Computed values

crystal, symmetry, system, theory, volume per atom [Å³ per atom]
orthorhombic Ca7AgCu6O12Cl4, "Amm2, no. 38", -, r2SCAN+rVV10, 13.4
triclinic Ca12Gd5AlTa6O36, "P-1, no. 2", -, r²SCAN, 12.9
monoclinic Ta2VSe2S4, "Cm, no. 8", -, r2SCAN+rVV10, 20.2
rhombohedral Ge3Te4, "R-3m, no. 166", -, r2SCAN+rVV10, 27.2
rhombohedral K2Y2Se3, "R-3m, no. 166", -, r2SCAN+rVV10, 31.7
monoclinic Er6AuAl5O18, "P2_1, no. 4", non-spin-polarized, r2SCAN0, 10.4
tetragonal LaRh2P2, "P4/nmm, no. 129", -, r²SCAN, 16.9
monoclinic LiAl5Sb4Te2, "Cm, no. 8", -, r2SCAN+rVV10, 29.2